{"compound": "wurtzite gallium mononitride", "system": "Ge replacing N (Ge_N), net spin 1 μB at charge +4 and 2 μB at charge +3, in a metastable form at charge +4", "method": "HISS", "remark": "it has rearranged away from the named sites; one charge is never the lowest (negative U); the same atoms are lower as another defect; the spin is unsure", "generalized coordinate change ΔQ, charge states +4/+3 [amu^½ Å]": 7.14, "maximum ionic displacement between the +4 and +3 charge states [angstrom]": 0.72}
{"compound": "alpha-Al2O3", "space_group": "R-3c", "system": "Ir on Al's site, net spin 1 μB at charge -1 and 2 μB at charge -2", "method": "r2SCAN", "remark": "one charge is never the lowest (negative U); the spin is unsure", "generalized coordinate change ΔQ, charge states -1/-2 [amu^½ Å]": 3.02, "maximum ionic displacement between the -1 and -2 charge states [angstrom]": 0.17}
{"compound": "β-Si3N4", "space_group": "P63/m", "system": "Os on Si's site, net spin 2 μB at charge -4 and 1 μB at charge -5, in a metastable form at charge -5", "method": "r2SCAN", "remark": "one charge is never the lowest (negative U); the spin is unsure; an unsure charge correction", "generalized coordinate change ΔQ, charge states -4/-5 [amu^½ Å]": 3.50, "maximum ionic displacement between the -4 and -5 charge states [angstrom]": 0.46}
{"compound": "4H-carborundum", "system": "vacant Si site (Va_Si), on the hexagonal site of Si, net spin 2 μB at charge 0 and 3 μB at charge -1, in a metastable form at charge 0", "method": "DD-r2SCAN", "remark": "may be a broken-symmetry spin state", "generalized coordinate change ΔQ, charge states 0/-1 [amu^½ Å]": 0.65, "maximum ionic displacement between the 0 and -1 charge states [angstrom]": 0.06}